DFT results

gas-phase ligand exchange Zr(N(CH3)2)4 + Zn(C2H5)2 → Zr(N(CH3)2)3(C2H5) + Zn(N(CH3)2)(C2H5); collision-limit rate theory on PBE0-D3(BJ)//ωB97X-D3(BJ) (remark: not checked against measurements; no saddle was found, and the real rate may be far lower); upper bound on log10(k_∞/cm³ molecule⁻¹ s⁻¹) at 100 °C -19.0; upper bound on log10(k_∞/cm³ molecule⁻¹ s⁻¹) at 200 °C -16.8; upper bound on log10(k_∞/cm³ molecule⁻¹ s⁻¹) at 300 °C -15.3; upper bound on log10(k_∞/cm³ molecule⁻¹ s⁻¹) at 400 °C -14.3